r2SCAN on r2SCAN+rVV10 geometries run on bare Cu(111), adsorbed product of the step MoCl4* → MoCl3* + Cl* (earlier: MoCl5 dissociates at its bond to Cl), coverage 1.14 per nm² (remark: the product may have lower forms) finished: work function of the adsorbate-covered surface = 5.04 eV
r2SCAN on r2SCAN+rVV10 geometries run on bare Ta(110), adsorbed product of the step NH3 → NH2* + H* (NH3 dissociates at a bond to H), coverage 0.81 per nm² (remark: the product may have lower forms) finished: work function of the adsorbate-covered surface = 4.49 eV
r2SCAN on r2SCAN+rVV10 geometries run on bare Mo(110), intact adsorbed TiBr4, coverage 0.89 per nm² (remark: partly dissociated, with a bond stretched by over 18%; at best metastable, as a reacted form is lower) finished: work function of the adsorbate-covered surface = 4.07 eV
r2SCAN on r2SCAN+rVV10 geometries run on bare, distorted (100) surface of cubic TaN, reacted MoOCl4 (split into Cl4Mo (on N and Ta) and O (on Ta)), surface coverage 0.65 nm⁻² (remark: the thin slab distorts; the surface is metastable, as it has a lower form; other products may be lower) finished: work function of the adsorbate-covered surface = 4.84 eV
r2SCAN on r2SCAN+rVV10 geometries run on bare Ir(111), intact adsorbed Ta(NtBu)(NEt2)3, coverage 0.63 per nm² finished: work function of the adsorbate-covered surface = 3.63 eV
r2SCAN on r2SCAN+rVV10 geometries run on (111) surface of TiN with a full NH overlayer where the next nitrogen layer would lie, adsorbed product of the step N-H* + TiF4 → N-TiF3* + HF, surface coverage 1.08 nm⁻² (remark: an idealized termination; the product may have lower forms) finished: work function of the adsorbate-covered surface = 3.82 eV
r2SCAN on r2SCAN+rVV10 geometries run on clean (111) surface of aluminum, intact adsorbed MoCl5, surface coverage 0.91 nm⁻² (remark: may be in another magnetic state) finished: work function of the adsorbate-covered surface = 5.41 eV
r2SCAN on r2SCAN+rVV10 geometries run on clean (111) surface of platinum, adsorbed product of the step TiCl4 → TiCl3* + Cl*, surface coverage 0.94 nm⁻² (remark: the program warned about the relaxation's electronic state; the product may have lower forms) finished: work function of the adsorbate-covered surface = 5.68 eV